First-principles data

Crystal; System; Theory; Remark; Nearest-neighbor distance from the molecule's H to surface Ti [angstrom]; Vertical distance of the precursor's Ru above the undisturbed layer's highest heavy atom [angstrom]; net Bader charge of the adsorbed molecule [e]
bare (100) face of TiN; "bis(ethylcyclopentadienyl)ruthenium adsorbed on a full inhibitor layer of 3-hexyne (bound by hexyne → C6H9* + ½ H2; 2.8 per nm²), less one molecule per cell,, A = 1.78 nm² per cell"; r2SCAN+rVV10; its electronic state is in doubt; 2.81; 0.2; -0.02